crystal & case & method & remark & result \\
\hline
reaction Ir(Me-amd)(CO)2* → Ir(CO)2* + Me-amd* on Ir(111) precovered with 23.0 B per nm² & 1.61 nm² cell, Me-amd: N,N'-dimethylacetamidinate & harmonic transition-state theory on rev-vdW-DF2 & this method missed its lab check on clean surfaces' barriers; the layer has a lower arrangement that the search missed; the barrier may be far too high, as the path may not begin at the reactant's lowest pose; the search may have missed a lower arrangement of the layer; DFT didn't follow the whole path; may be too fast, as any rise to the separated fragments isn't counted & lg(k_fwd/s⁻¹) at 200 °C 1.1; lg(k_fwd/s⁻¹) at 300 °C 3.2; lg(k_fwd/s⁻¹) at 400 °C 4.6; base-10 logarithm of the reactive sticking coefficient at 300 °C 0.0 \\
the reaction Ti(CH3)Cl3* + H* → TiCl3* + CH4* on Si-terminated C54-TiSi2(111) precovered with 17.6 H per nm² & 1.36 nm² cell & harmonic transition-state theory on r2SCAN+rVV10//rev-vdW-DF2 & the same calculation in rev-vdW-DF2 missed its lab check on clean surfaces' barriers; the surface itself rearranges; the layer rearranges into a higher form than its reference, and a lower one may exist; it may split as it lands; the layer has a lower arrangement that the search missed; the barrier may be far too high, as the path may not begin at the reactant's lowest pose; the search may have missed a lower arrangement of the layer; may include a further rebuilding of the surface; may be too fast, as any rise to the separated fragments isn't counted & log10(k_f/s⁻¹) at 200 °C, per site at unit coverages -0.8; log10(k_f/s⁻¹) at 300 °C, per site at unit coverages 1.8; log10(k_f/s⁻¹) at 400 °C, per site at unit coverages 3.7 \\